*CF₃ → *CF₂ + *F over Ir(100) by RPBE//rev-vdW-DF2 → energy barrier for the surface reaction from the adsorbed initial state 0.36 eV
hexagonal carborundum (space group P6₃mc), O substituting for Si at the (0001) single Shockley-type stacking fault, (3,1) in Zhdanov notation,, 4H host, Zhdanov sequence running toward the Si-terminated surface, 0 charge state, energy zero at its bulk hexagonal site by PBEsol on rescaled r2SCAN geometries (VASP) (remark: not checked against measurements) → site energy at 0.9 Å from the fault center toward the anion face (cubic stacking) 0.011 eV, site energy at 1.6 Å from the fault center toward the cation face (hexagonal stacking) -0.009 eV, site energy at 4.1 Å from the fault center toward the cation face (hexagonal stacking) -0.020 eV
N_O + H near the interface of amorphous Al₂O₃ on amorphous InGa₃Zn₂O₈, distance from interface 1 into the amorphous InGa₃Zn₂O₈: 0.2 Å by HSE06 (remark: one site in one model; the passivant doesn't stay bonded at the defect) → total spin moment in charge state +4 2 μ_B, largest Hirshfeld atomic magnetic moment, on N, in charge state +4 0.86 μ_B
gaseous SiHFBr, name: bromofluorosilyl radical by G0W0@ωB97X-D3(BJ)//ωB97X-D3(BJ) (remark: not checked against measurements) → binding energy of the occupied level numbered 7 from the HOMO, degenerate sets counted once 16.0 eV, binding energy of the occupied level numbered 8 from the HOMO, degenerate sets counted once 16.4 eV, binding energy of the occupied level numbered 9 from the HOMO, degenerate sets counted once 16.7 eV, binding energy of the occupied level numbered 10 from the HOMO, degenerate sets counted once 18.9 eV, binding energy of the occupied level numbered 11 from the HOMO, degenerate sets counted once 19.2 eV, binding energy of the occupied level numbered 12 from the HOMO, degenerate sets counted once 24.8 eV
carbon-doped c-BN (F-43m) (C on 3.12% of N sites, 2.7×10²¹ C atoms per cm³), without spin-orbit coupling, r2SCAN cell size and shape kept as before doping, periodically spaced neutral dopants, local point group -43m by LAK on r2SCAN geometries (remark: not checked against measurements; another form is close in energy, and other methods may prefer it) → Fermi level depth below the valence band maximum (undoped host, rigid-band approximation, same hole concentration) 0.327 eV, DOS at the Fermi level in the rigid-band approximation (undoped host, same hole density) 1.2e+22 per eV per cm³
single Hf adatom at an A step (with a square microfacet) of Pt(111) by PBEsol (remark: the adatom is metastable, as it's lower once it enters or rearranges the surface) → adatom energy at the step bottom relative to the terrace -1.559 eV
bilayer of PtSSe (S-Pt-Se from the bottom) on HfS₂ in AbC AcB stacking, sites labeled bottom to top, uppercase for anions and lowercase for cations, strained to the same lattice parameter by optB86b-vdW (remark: not checked against measurements) → calculated Eg 0.9 eV
aqueous scission of the silicon–oxygen bond in Si(OH)₂F-OSi(OH)₃ (a molecular model for SiO₂) by H₃PO₄ in the presence of H₃O⁺, 3 extra explicit H2O, [preassociated etchant] = 1 M, associative mechanism by ωB97M-V/SMD//B3LYP-D4 (remark: this method missed its lab check; the change with temperature is unreliable) → activation free energy at 80 °C (largest rise from the reactants or any earlier minimum) 77.3 kJ mol⁻¹, log10 of the Eyring rate constant per bond (s⁻¹) at 80 °C and 1 M preassociated etchant 1.4, activation free energy at 160 °C (largest rise from the reactants or any earlier minimum) 97.3 kJ mol⁻¹, log10 of the Eyring rate constant per bond (s⁻¹) at 160 °C and 1 M preassociated etchant 1.2
GaSb (F-43m) at a substitutional Sn doping level of 5.5×10²⁰ cm⁻³ (Ga-site dopant fraction x = 3.12%), ordered doping with neutral centers, lattice parameters constrained to undoped r2SCAN+rVV10 values, excluding spin-orbit coupling by LAK on r2SCAN geometries (remark: not checked against measurements) → Fermi velocity relative to that of the undoped band, corrected for supercell zone folding 0.98, spectral weight of the unfolded band at the Fermi surface 89 %, Sn-projected weight of the band at EF 5.3 %, band weight on replaced host atom (undoped, at FS) 1.5 %
clean InN(0001̄) with a 2×2 In-adatom reconstruction, reaction GaH(g) → GaH* (adsorption of a growth species), surface cell area 1.30 nm² by HSE06-D3(BJ)//r2SCAN+rVV10 (remark: not checked against measurements; a bond of the slab itself opens) → reaction energy for adsorption (negative if exothermic) -4.30 eV
hexagonal tantalum(III) nitride (space group P6̄2m), diffusion of interstitial He by r2SCAN+rVV10 on rescaled r2SCAN geometries (remark: not checked against measurements) → migration energy for three-dimensional diffusion excluding zero-point energy 2.74 eV, Em for 3D diffusion (incl. r2SCAN ZPE) 2.79 eV
the reaction Co(acac)2* → Co(CH3C(O)CHC(CH2)O)(acac)* + H* on Al/Co-terminated CoAl(110), acac: acetylacetonate by harmonic transition-state theory on RPBE//rev-vdW-DF2 (remark: the program warned about an electronic state) → 300 °C reverse rate constant per site at unit coverages, log10(k/s⁻¹) 0.4, log10 of the reactive sticking coefficient at 300 °C -15.9
reaction of Ti(NH₂)₃I with NH₃ to form Ti(NH₂)₄ and HI in the gas phase by collision-limit rate theory on CCSD(T)//ωB97X-D3(BJ) (remark: the same calculation in ωB97M-V missed its lab check on rates; no saddle was found, and the real rate may be far lower) → log10 k∞ at 100 °C (upper limit, k∞ in cm³ molecule⁻¹ s⁻¹) -22.7, log10 k∞ at 200 °C (upper limit, k∞ in cm³ molecule⁻¹ s⁻¹) -19.7, log10 k∞ at 300 °C (upper limit, k∞ in cm³ molecule⁻¹ s⁻¹) -17.8, log10 k∞ at 400 °C (upper limit, k∞ in cm³ molecule⁻¹ s⁻¹) -16.4
dimerized Si(100)-(2×1) with one terminal Si-I bond per dimer atom, etch step (*Si)2(*SiI)SiI + MeOH(g) → (*Si)2(*SiI)Si(OCH3) + HI(g) (MeOH replacing I), 1.18 nm² supercell by transition-state theory on HSE06-D3(BJ)//r2SCAN+rVV10 (remark: r2SCAN+rVV10 missed its lab check on barriers; includes the strain of a crowded layer) → log₁₀[r(1 Torr, 25 °C)/s⁻¹] for reaction from the gas phase (r per free site) -23.3, log₁₀[r(1 Torr, 250 °C)/s⁻¹] for reaction from the gas phase (r per free site) -13.2, log₁₀[r(1 Torr, 600 °C)/s⁻¹] for reaction from the gas phase (r per free site) -7.6, log10 of the elementary-step rate constant in s⁻¹ from the adsorbed state at T = 25 °C -17.4, log10 of the elementary-step rate constant in s⁻¹ from the adsorbed state at T = 250 °C -5.9, log10 of the elementary-step rate constant in s⁻¹ from the adsorbed state at T = 600 °C 0.2
the gas-phase ion-pair formation e⁻ + MoCl3(NCMe)2 → MoCl3(NCMe)⁻ (rearranged) + MeCN⁺ + e⁻, NCMe: acetonitrile by ωB97M-V//ωB97X-D3(BJ) (remark: not checked against measurements) → thermodynamic energy threshold E_thr at 0 K 10.44 eV
diamond-cubic germanium (space group Fd3̄m), diffusion of interstitial O, path: the lowest for long-range travel, charge 0 by DD-r2SCAN → diffusion energy barrier 2.10 eV
antiparallel bilayer of WGe2N4 in AbBcBbA CbBaBbC stacking, stacking sequence read from the bottom up, capital letters denote anions by rev-vdW-DF2 with spin-orbit coupling (remark: not checked against measurements) → valence band maximum with respect to the top-side vacuum level, at 0.09 of the Γ→K distance -5.486 eV, contribution of layer 1 from the bottom to the valence band maximum 50 %, contribution of layer 2 from the bottom to the valence band maximum 50 %, vacuum-aligned CBM at K (top-side vacuum reference) -4.282 eV, proportion of the conduction-band-edge state localised in layer 1 from the bottom 50 %, proportion of the conduction-band-edge state localised in layer 2 from the bottom 50 %
bare (110)-oriented tantalum surface, ordered monolayer of the alkyne C8H6 (R-C≡CH → RCC* + ½ H2, R = phenyl), areal density 4.35 nm⁻², 2-molecule supercell by r2SCAN+rVV10 on rev-vdW-DF2 geometries (remark: this kind of calculation missed its lab check; such changes were mostly too negative) → work function change upon coating -0.89 eV
beta-gallium sesquioxide (space group C2/m), N–vacancy defect pair (NO–VGa), Ga site: 4-fold O coordination, mean distance 1.84 Å, O site: 3-fold Ga coordination, mean distance 1.87 Å, net moment 2 μB (q = 0) and 1 μB (q = -1) by HISS (remark: one charge is never the lowest (negative U); the host also self-traps holes; from an extrapolated curve; such barriers missed their lab check, and real ones can be far lower) → classical hole-capture energy barrier from the crossing of the configuration-coordinate curves, initial charge -1 0.73 eV
(2×1) Si₀.₅Ge₀.₅(100) with one hydrogen atom chemisorbed on each atom of the surface dimers, etch step (*Ge)(*Si)(*SiH)Ge(OH) + H2O(g) → (*Ge)(*Si)Ge(OH)2 + *SiH2 (H2O breaking the Ge-Si dimer bond), reactive Ge (initial bond lengths to O, Si, Si, Ge of 1.81, 2.40, 2.48, 2.45 Å), scission of the 2.48 Å bond, 1.22 nm² supercell by r2SCAN+rVV10 (remark: this method missed its lab check on barriers; one random arrangement of the alloy) → activation barrier relative to the adsorbed reactants 1.41 eV, energy of the transition state with respect to the infinitely separated reactants 0.90 eV, reverse barrier height 1.30 eV
the reaction CH3N* → CH2N* + H* on Ni/Si-terminated NiSi(010) (axes b < a < c) by rev-vdW-DF2 (remark: this method missed its lab check; the barrier may be too low, as DFT didn't follow the whole path) → energy barrier for the surface reaction from the adsorbed initial state 1.24 eV
hydroxylated hexagonal La2O3(0001), with 10.0 OH per nm², C atom (in C4H10Al; bonded to 3 H and C; one of 2 alike) of the adsorbed product of the step O-H* + AlEt3 → O-AlEt2* + C2H6, coverage 0.83 per nm² by PBEsol ΔSCF on r2SCAN+rVV10 geometries (remark: not checked against measurements; one of several forms of this termination; the surface is metastable, as it has a lower form; the product may have lower forms; a little less sure, as it converged slowly) → C 1s XPS chemical shift vs. C bonded to 3 H and one C in gaseous triethylaluminium -1.61 eV
amorphous InGaZnO_x (In/Ga/Zn molar ratio 2/3/1), O atom (bonded to 3 In; 2.82 Å from the defect) at an O vacancy holding one H (charge -1; as H on metal; the missing O was bonded to 2 In, 1 Ga and 1 Zn; nearest metals In at 2.1 Å, Zn at 2.1 Å, Ga at 2.3 Å, In at 2.9 Å and Ga at 3.4 Å) by r²SCAN (remark: such values missed their lab check; a learned potential made the glass; it may ionize in a larger cell; metals trap two of the electrons, and in HSE06 such forms are almost never as stable as charge +1) → ¹⁷O NMR quadrupolar coupling parameter C_Q 5.57 MHz, η (EFG) 0.26
In-Ga-O in the amorphous phase (In:Ga at. ratio 2:1), Ga atom (bonded to 4 O; 2.81 Å from the defect) at interstitial H (charge -1; as a hydroxyl; nearest metals In at 2.6 Å, In at 2.8 Å, In at 2.8 Å, In at 2.8 Å and Ga at 2.8 Å) by r²SCAN (remark: such values missed their lab check; a learned potential made the glass; metals trap two of the electrons, and in HSE06 such forms are almost never as stable as charge +1; includes a lasting rearrangement of the glass) → ⁷¹Ga quadrupolar coupling constant C_Q -8.1 MHz, η (EFG) 0.66
α-cristobalite SiO₂(101) at a hydroxyl coverage of 4.9 nm⁻² (one OH per silanol Si), reaction O-GaMe2* + OH → O-GaMe(CH2)* + H2O (hydrogen abstraction by a radical; following O-H* + GaMe3 → O-GaMe2* + CH4; the grafted Ga is bonded to one O and one OH of the surface), 1.63 nm² surface cell by rev-vdW-DF2//r2SCAN+rVV10 (remark: not checked against measurements; no other adsorption site was searched) → initial-state adsorption energy ΔE_ads (negative if energetically favourable) -0.62 eV
[Ga(C₆H₁₉N₄)(OH)(H₂O)₂]³⁺ complex in water, octahedral, singlet, ligand bound by 3 amine N, protonated at amine N; ligand, in any protonation state: triethylenetetramine by B3LYP-D4/C-PCM with no outer waters → shortest Ga–N(amine) bond length 2.090 Å, longest Ga–N_amine bond length 2.121 Å, Ga–O(hydroxide) bond distance 1.884 Å, shortest Ga–O(aqua) bond length 2.121 Å, longest Ga–O(H2O) bond 2.133 Å
monoclinic zirconium(IV) oxide (space group P2₁/c), Pb at the Zr position (PbZr), charge +1, spin 1/2, about C1 symmetry, nucleus: O with 3 Zr at 2.06 to 2.14 Å, 4.94 Å from the atom with the most spin by HSE06 → isotropic ¹⁷O hyperfine constant A_iso -3.04 MHz, ¹⁷O dipolar hyperfine coupling T (A∥ = a_iso + 2T) -3.61 MHz, eQV_zz/h at the ¹⁷O nucleus 0.63 MHz, quadrupole asymmetry parameter 0.72, net unpaired spin inside the atomic Voronoi polyhedron 0.020 electrons, PAW-sphere s spin population of the atom 0.001 electrons
interstitially incorporated Bi in amorphous Ti₄₇N₃₃O₂₀, seeded in the largest open-volume sites and relaxed, site-averaged by r²SCAN (remark: a learned potential made the glass) → Bader charge of Bi at the transition state of the easiest hop -0.69 e, Bader volume of Bi at the saddle point of the lowest-barrier hop 29.9 Å3, μ(Bi) at the saddle point, lowest-barrier hop 0 μ_B, dNN(Bi) at the saddle point of the lowest-barrier hop 2.57 Å
one Cu atom on free-standing monolayer h-BN with a four-atom hole (one N and its three neighbours) whose 6 rim atoms each carry one H, at the transition state for passing through by r2SCAN+rVV10 → minimum Cu–H distance 2.05 Å
a regular Hf-O bond near the interface of amorphous HfO2 on amorphous SiO2 (model 2), 0.9 Å into the amorphous HfO2 from interface 1, total charge 0, reaction: among the atoms of Hf-O + H2, a step that breaks Hf-O and H-H and forms Hf-O, Hf-H, Hf-O and O-H by r²SCAN (remark: one path at one site in one model; a more direct path may be much lower; may include a change elsewhere in the stack; the end differs between HSE06 and r2SCAN; only H's modes are counted; not checked against measurements) → ZPE(TS) − ZPE(initial state), H isotope 0.003 eV, ZPE correction to Ea,fwd with D in place of H 0.002 eV, ΔZPE‡_rev (H) -0.031 eV, change in reverse barrier height due to zero-point energy, D case -0.022 eV, reaction ZPE change, products minus reactants, with ¹H 0.034 eV, ZPE correction to the reaction energy (D) 0.024 eV
amorphous In-Ga-Zn oxide (In:Ga:Zn = 3:2:1), O atom (bonded to 3 Ga; 2.68 Å from the defect) at interstitial H (charge -1; as H on metal; nearest metals In at 1.8 Å, Ga at 1.9 Å, Ga at 2.3 Å, In at 2.6 Å and Ga at 3.7 Å) by r²SCAN (remark: such values missed their lab check; a learned potential made the glass; usually not the lowest form at this charge; includes a lasting rearrangement of the glass) → ¹⁷O NMR quadrupolar coupling parameter C_Q 5.47 MHz, η (EFG) 0.42
bare (0001)-oriented ruthenium surface, W atom (bonded to 4 N, and to Ru of the surface) of intact adsorbed W(NtBu)2(NMe2)2, coverage = 0.63/nm2 by PBEsol ΔSCF on r2SCAN+rVV10 geometries (remark: its lab check passed, but had no case like this; partly dissociated, with a bond stretched by over 18%; its calibration, in a metal, may not carry over; at best metastable, as a reacted form is lower; less sure for a transition metal in a compound) → W 4f7/2 core-level binding energy (CLBE, Fermi-level reference, aligned to one measured peak) 32.16 eV